With PBEsol, we obtain for SrNi2As2 (strontium nickel arsenide) (P4/nmm) a formation energy from the elements of -0.70 eV per atom. With LDA, we obtain for Nb3WO8 (Cmmm) (+1% biaxial strain in the (010) plane) a D(E) averaged from about 0.4 eV below to about 0.4 eV above EF of 0.478 states/eV per atom. Calculations on tantalum monophosphide (P-6m2) (lattice parameters set to MoP values) with PBE yield a mean NN distance of 2.460 angstrom and a Ta-site bond length averaged over the 6 nearest neighbours of 2.460 angstrom. Calculations on CN2Ti2V (P-3m1) with BLYP (remark: doubtful) yield a formation energy from the elements of -1.20 eV per atom. Calculations on Se3TeZn4 (P3m1) with SevenNet-l3i5 (machine-learned potential) yield a volume of 25.2 Å³ per atom. Calculations on Ca6CoO12PdTi2 (R32) with LDA (remark: doubtful: a missing or small moment may come from starting with too little spin, or none) yield a total magnetic moment per atom of 0.15 μB per atom. With PET-MAD-S 1.6 (machine-learned potential), we obtain for AsLu4PSe3 (P-6m2) a formation energy from the elements of -1.50 eV per atom. With HSE06@PBE, we obtain for InAl2BN4 (Cm) a computed direct gap Eg,dir of 2.853 eV.